First-principles data

regular Si-Si bond with added H and F near the interface of Si4O5N2 on Si(001), 1.0 Å deep in Si, measured from interface 1 by HISS (remark: one site in one model; not checked against measurements) → binding energy of H and F relative to the free atoms (positive = bound), charge +2 in initial and final configurations 8.59 eV, binding energy of H and F relative to the free atoms (positive = bound), charge 0 in initial and final configurations 7.16 eV, binding energy (positive if bound) relative to a free H atom and a free F atom (Fermi level at the VBM of Si) 7.50 eV, binding energy (positive if bound) relative to a free H atom and a free F atom (Fermi level at mid-gap of Si) 7.16 eV, binding energy (positive if bound) relative to a free H atom and a free F atom (Fermi level at the CBM of Si) 7.16 eV
N vacancy with added H and F near the interface of Si3N4 on the polar faces of GaN, d = 1.4 Å into GaN, interface 1: Ga-polar GaN(0001)/Si3N4 by HSE06 (remark: one site in one model; not checked against measurements) → binding energy of H and F relative to the free atoms (positive = bound), charge +3 in initial and final configurations 9.52 eV, binding energy of H and F relative to the free atoms (positive = bound), charge +2 in initial and final configurations 7.70 eV, binding energy of H and F relative to the free atoms (positive = bound), charge +1 in initial and final configurations 6.31 eV, binding energy (positive if bound) relative to a free H atom and a free F atom (Fermi level at the VBM of GaN) 9.52 eV, binding energy (positive if bound) relative to a free H atom and a free F atom (Fermi level at mid-gap of GaN) 7.20 eV